Computed values

## anatase-type TiO₂ with Ti-site co-doping by 1 Be and 2 Ta per 16 formula units, most favorable arrangement found, P1 symmetry, no external stress, a ≤ b in the ideal anatase frame
PBEsol on r2SCAN+rVV10 geometries results
remark: not checked against measurements
a-axis Born effective charge averaged over the Ta atoms: 7.79 e
mean Born effective charge Z*bb of Ta: 7.25 e
mean Born effective charge Z*cc of Ta: 6.48 e
a-axis Born effective charge averaged over the Ti atoms: 6.37 e
mean Born effective charge Z*bb of Ti: 6.33 e
mean Born effective charge Z*cc of Ti: 5.59 e